[HSE] rock-salt lead selenide, Er atom occupying a Pb lattice site: distance between Er and its nearest neighbor Se in the +1 charge state = 2.89 angstrom, Er off-site displacement, q = +1 = 0.00 angstrom